First-principles data

* K2S (Fm-3m), +3% uniaxial strain along [111], other dimensions held: HSE06@PBE theoretical band gap 3.26 eV